Simulation summary

crystal & symmetry & theory & result \\
\hline
Y$_3$HfO & Pm$\bar{3}$m & LDA & density of states within about 0.2 eV of the Fermi energy 1.081 states/eV per atom \\
NiCu$_3$ & Pmmm & vdW-DF & density of states within about 0.2 eV of the Fermi energy 0.565 states/eV per atom; avg. Fermi velocity v$_F$ 4.414 10⁵ m/s \\